monoclinic C₈H₆N₂S₆ (P2₁/c, monoclinic) by r2SCAN+rVV10 => mean Bader charge (C) 0.05 e, mean Bader charge (H) 0.08 e, mean Bader charge (N) -1.29 e, mean Bader charge (S) 0.28 e
Hf3Zr3IrSb2 (P-62m) by r2SCAN => mean Bader charge (Hf) 1.13 e, mean Bader charge (Zr) 1.08 e, mean Bader charge (Ir) -2.92 e, mean Bader charge (Sb) -1.86 e
gillardite (Cu₃NiO₆H₆Cl₂) by r2SCAN+U => elastic constant (C11) 110 GPa, elastic constant (C12) 50.3 GPa, elastic constant (C13) 64.9 GPa, elastic constant (C33) 107 GPa, elastic constant (C44) 33.1 GPa, elastic constant (C14) 16.4 GPa
C15 Fe₂Gd by r2SCAN => absorption of a small sphere in water (400 to 700 nm) 14 μm²/μm³, absorption of a small sphere in water (700 to 1350 nm) 4.5 μm²/μm³
orthorhombic Ga₃PtSr (Cmcm, orthorhombic) by r2SCAN => shear modulus 41.8 GPa, Young's modulus 107 GPa, Poisson ratio 0.28, density 8.12 g/cm³, hydrostatic bulk modulus 79.2 GPa, universal anisotropy index 0.36
Rb3NpSb2Te6 (C2/m) by r2SCAN+rVV10 => hole mass (normal to the ab plane) 26 m_e, hole mass (along b) 42 m_e
orthorhombic AuPtRhSc (Pmmm, orthorhombic) by r2SCAN => states at the Fermi level 0.75 per eV per atom
C16H10O2S (P-1) by r2SCAN+rVV10 => shear modulus 5.6 GPa, Young's modulus 14.8 GPa, Poisson ratio 0.32, density 1.49 g/cm³, hydrostatic bulk modulus 13.1 GPa, universal anisotropy index 4.0
hexagonal Zn₂AuCa₂As₃ (P6₃/mmc, hexagonal) by r2SCAN => states at the Fermi level per eV per atom of its element (Ca 3d) 0.018, states at the Fermi level per eV per atom of its element (Au 5d) 0.019, states at the Fermi level per eV per atom of its element (Zn 3d) 0.00, states at the Fermi level per eV per atom of its element (As 4s) 0.006, states at the Fermi level per eV per atom of its element (As 4p) 0.024
tetragonal AuRh₂Cr (P4/mmm, tetragonal) by r2SCAN => mean Bader charge (Cr) 0.91 e, mean Bader charge (Rh) -0.37 e, mean Bader charge (Au) -0.17 e
monoclinic MoSc₂Na₃O₆ (C2/m, monoclinic) by r2SCAN+U => quadrupole coupling size (Mo) 1.01 MHz, highest NQR line (Mo) 0.304 MHz
orthorhombic InCaCsO₃ (Cmcm, orthorhombic) by r2SCAN => electron effective mass 0.41 m_e
orthorhombic AlZn₃Zr₂ (Fmmm, orthorhombic) by r2SCAN => absorption of a small sphere in water (400 to 700 nm) 16 μm²/μm³, absorption of a small sphere in water (700 to 1350 nm) 6.0 μm²/μm³
rhombohedral MgBiO₃ (R3, rhombohedral) by r2SCAN => shear modulus 58.7 GPa, Young's modulus 152 GPa, Poisson ratio 0.29, density 7.41 g/cm³, hydrostatic bulk modulus 122 GPa, universal anisotropy index 0.27
monoclinic PuKO₄ (C2/c, monoclinic) by r2SCAN => electron density of states mass 6.8 m_e, effective density of conduction states at 300 K 4.5e+20 per cm³, distance to the next conduction band of its spin 0.06 eV, hole mass 10 m_e, hole density of states mass 11 m_e, effective density of valence states at 300 K 8.7e+20 per cm³
tetragonal AlZn₂BaSi (I4mm, tetragonal) by r2SCAN => absorption of a small sphere in water (400 to 700 nm) 11 μm²/μm³, absorption of a small sphere in water (700 to 1350 nm) 6.8 μm²/μm³
triclinic TaK₂I₂Br₄ (P1̄, triclinic) by r2SCAN+rVV10 => mean Bader basin volume (K) 23.2 Å³, mean Bader basin volume (Ta) 14.1 Å³, mean Bader basin volume (I) 47.1 Å³, mean Bader basin volume (Br) 37.9 Å³
orthorhombic KCaAsO₄·8H₂O (Amm2, orthorhombic) by r2SCAN + SOC => valence spin splitting 0.00 meV, conduction spin splitting 0.00 meV
Sr3Fe2CmO8 (Amm2) by r2SCAN+U => energy above hull 18 meV/atom, density 6.73 g/cm³, net moment 0.00 μB per formula unit, formation energy with spin-orbit coupling -2.656 eV/atom
FePO4 (P-1) by r2SCAN+U => energy above hull 0.0 meV/atom, density 3.21 g/cm³ [measured: FePO4 (α, P3121): density = 3.05 g/cm³]
monoclinic VSn₂Ba₃O₉ (C2/m, monoclinic) by r2SCAN+U => electron density of states mass 8.4 m_e, effective density of conduction states at 300 K 6.1e+20 per cm³, distance to the next conduction band of its spin 0.00 eV, hole mass 8.7 m_e, hole density of states mass 6.3 m_e, effective density of valence states at 300 K 4e+20 per cm³
orthorhombic ZnFeO₅As (P2₁2₁2₁, orthorhombic) by HSE06 => theoretical band gap 3.6 eV
IrNb4S8 (P63/mmc) by r2SCAN => states at Fermi level with spin-orbit coupling 0.24 per eV per atom, cohesive energy with spin-orbit coupling 5.43 eV/atom
orthorhombic EuNaSiO₄ (Pnma, orthorhombic) by r2SCAN => mean Bader basin volume (Na) 8.3 Å³, mean Bader basin volume (Eu) 16.0 Å³, mean Bader basin volume (Si) 2.9 Å³, mean Bader basin volume (O) 17.0 Å³
Sc2RhAg (P4/mmm) by r2SCAN => mean Bader basin volume (Sc) 11.0 Å³, mean Bader basin volume (Rh) 26.2 Å³, mean Bader basin volume (Ag) 24.1 Å³
Rb2SeO4 (Pnma) by r2SCAN => nearest neighbours (Se–O) 1.64 Å, nearest neighbours (Rb–O) 2.83 Å
tetragonal Ga₄ZnPt₃Y₂ (P4̄m2, tetragonal) by r2SCAN => interband ε2 (0.5 eV) 91, interband ε2 (0.75 eV) 46, interband ε2 (1 eV) 33, interband ε2 (1.25 eV) 24, interband ε2 (1.5 eV) 19, interband ε2 (2 eV) 12
Cs4VS4 (P42/nmc) by r2SCAN+rVV10 => magnetic moment 0.1 μB/atom
monoclinic MnS₃O₉ (Cc, monoclinic) by r2SCAN+U => electron density of states mass 12 m_e, effective density of conduction states at 300 K 1e+21 per cm³, distance to the next conduction band of its spin 0.03 eV, hole mass 42 m_e, hole density of states mass 16 m_e, effective density of valence states at 300 K 1.6e+21 per cm³
monoclinic Sc₂YK₃Se₆ (C2/m, monoclinic) by r2SCAN+rVV10 => electrons per atom (filled shells, K 3p) 6.0, band centre from the valence band top (filled shells, K 3p) -13.43 eV, electrons per atom (filled shells, Y 4d) 1.8, electrons per atom (filled shells, Sc 3d) 1.6, electrons per atom (filled shells, Se 4p) 4.9, band centre from the valence band top (filled shells, Se 4p) -1.82 eV
SrSc4Ni5 (P4/mmm) by r2SCAN (remark: metallic, and in good metals electrons carry most of the heat) => bulk over shear modulus 2.33, longitudinal sound speed 5.13 km/s, transverse sound speed 2.68 km/s, mean sound speed 3.00 km/s, Debye temperature 348 K, minimum lattice thermal conductivity 0.89 W/(m K)
orthorhombic Al₂Au₆Cu (Fmmm, orthorhombic) by r2SCAN => field gradient Vzz (Cu) 0.81 ×10²¹ V/m², field gradient's asymmetry (Cu) 0.69, quadrupole coupling size (Cu) 4.29 MHz, highest NQR line (Cu) 2.31 MHz, field gradient Vzz (Al) 0.42 ×10²¹ V/m², field gradient's asymmetry (Al) 0.95